r2SCAN meta-GGA predicts that the (1 0 5) surface of Pd₃Zr₇ (P4/mmm) has an electron work function of 3.9 eV.

r2SCAN meta-GGA gives NbGe (Pnma) a crystal density of 8.24 g/cm³, a formation energy with respect to competing phases of 188 meV per atom, a cohesive energy (E_coh) of 5.43 eV per atom and a DOS(EF) of 0.74 per eV per atom.

r2SCAN meta-GGA predicts that the (112) surface of MoRuP (Pnma) has a surface energy γ of 2.1 J/m2.

r2SCAN meta-GGA gives AgHf₃₅ (P6̄m2) (ISPIN = 1) an enthalpy of formation of 0.0 eV per atom.